(110) tetragonal Cd4SnS5 surface (space group I4/mmm), 10.9 Å slab
functional: r2SCAN
mean distance to the nearest neighbour: 2.649 Å
distance between the film's outermost nuclei: 9.023 Å
shortest distance between two atoms: 2.601 Å

NiCu2Al2, (010) film, t_film ≈ 7 Å, surface ∥ parent {001}_tet, Sn replacing the outermost Al
functional: PBEsol
mean distance to the nearest neighbour: 2.487 Å
height between the outermost atoms: 6.286 Å
distance from a replaced site to the nearest atom of the rest of the film: 2.598 Å

(10-10) hexagonal TiNi2 surface (space group P63/mmc), 8.1 Å slab
functional: r2SCAN
mean distance to the nearest neighbour: 2.409 Å
distance between the film's outermost nuclei: 6.943 Å
shortest distance between two atoms: 2.218 Å

(110) tetragonal Hf4RuZn3 surface (space group P4/mmm), 4.6 Å slab
functional: r2SCAN
mean distance to the nearest neighbour: 2.736 Å
distance between the film's outermost nuclei: 2.544 Å
shortest distance between two atoms: 2.612 Å

(100) tetragonal MgPtIn surface (space group I4mm), 15.6 Å slab
functional: r2SCAN
mean distance to the nearest neighbour: 2.739 Å
distance between the film's outermost nuclei: 14.11 Å
shortest distance between two atoms: 2.657 Å

AuAg8 (space group I4/mmm), (110) surface, 18.2 Å film
functional: r2SCAN
mean distance to the nearest neighbour: 2.884 Å
distance between the film's outermost nuclei: 16.35 Å
shortest distance between two atoms: 2.869 Å

(11-20) trigonal HfZrCTe surface (space group P-3m1), 5.2 Å slab
functional: r2SCAN
mean distance to the nearest neighbour: 2.405 Å
distance between the film's outermost nuclei: 4.674 Å
shortest distance between two atoms: 2.187 Å

PdSe, (11-20) film, about 11 Å thick, with Te for the outermost Se
functional: PBEsol
mean distance to the nearest neighbour: 2.518 Å
height between the outermost atoms: 9.461 Å
distance from a replaced site to the nearest atom of the rest of the film: 2.644 Å

(110) monoclinic Mg2TaN3 surface (space group C2/c), 9.9 Å slab
functional: HSE06
mean distance to the nearest neighbour: 1.984 Å
distance between the film's outermost nuclei: 8.849 Å
shortest distance between two atoms: 1.861 Å

(100) tetragonal TlInF3 surface (space group I4/mmm), 8.6 Å slab
functional: HSE06
mean distance to the nearest neighbour: 2.231 Å
distance between the film's outermost nuclei: 7.015 Å
shortest distance between two atoms: 2.003 Å

KPtF6, (11-20) film, about 7 Å thick, with Cl for the outermost F
functional: PBEsol
mean distance to the nearest neighbour: 2.094 Å
height between the outermost atoms: 7.726 Å
distance from a replaced site to the nearest atom of the rest of the film: 2.235 Å

(11-20) trigonal GaAl3P2As2 surface (space group P3m1), 5.9 Å slab
functional: HSE06
mean distance to the nearest neighbour: 2.368 Å
distance between the film's outermost nuclei: 4.460 Å
shortest distance between two atoms: 2.300 Å